Computed values

Calculations on Ru7Ni in Im-3m with GFN1-xTB (tight binding) yield an average volume per atom of 14.7 Å3/atom.